DFT results

CCSD(T)//ωB97X-D3(BJ) run on the gas-phase ion-pair formation e⁻ + SbOBr3 → SbBr3⁺ + O⁻ + e⁻ (remark: not checked against measurements) finished: 0 K thermochemical limit for the reaction = 10.84 eV
r2SCAN-D4//ωB97X-D3(BJ) run on gas-phase dissociative electron attachment e⁻ + ZnCl(dmp) → Zn(dmp) + Cl⁻, dmp: 3-dimethylaminopropyl (remark: not checked against measurements) finished: 0 K thermochemical limit for the reaction = 1.30 eV